DFT results

formula & symmetry & method & colour CIELAB (L*) & colour CIELAB (a*) & colour CIELAB (b*) & colour CIELAB (C*) \\
\hline
Hf2IrN2 & I4/mmm & DFT (r2SCAN) & 63 & 4 & 2 & 5 \\
tetragonal Sc-Mg-Ti compound Sc$_2$MgTi & P4/mmm, no. 123 & DFT (r2SCAN) & 80 & -1 & 4 & 4 \\
Mo2Ir5Pd & Amm2 & DFT (r2SCAN) & 83 & 1 & -1 & 1 \\
tetragonal Ca-Au-Sn compound Ca$_2$Au$_5$Sn & I4mm, no. 107 & DFT (r2SCAN) & 88 & -1 & 2 & 2 \\